First-principles data

| Compound | Symmetry | System | Theory | Result |
|---|---|---|---|---|
| Y2ScInO6 | R-3 | - | LDA+U | electron effective mass 0.43 electron masses |
| Ga3Al3As2Sb4 | P3m1 | -0.8% biaxial strain in the (10-10) plane | PBEsol | energy relative to the unstrained cell 1.331 meV/atom; mean in-plane stress, positive in tension -0.943 GPa |
| Sr3PtIn3Sn2 | No. 189 | ε_[0001] = -0.5%, uniaxial | revTPSS | density of states within about 0.2 eV of the Fermi level 0.381 states/eV per atom |
| Pb2CdSn3S6 | No. 12 | - | PET-MAD-S 1.6 (machine-learned potential) | volume 25 Å³ per atom |